{"compound": "ordered Ba0.75Ca0.25Se", "space_group": "Cmmm", "method": "SCAN+rVV10", "hole effective mass mh* harmonically averaged over directions [m₀]": 0.488}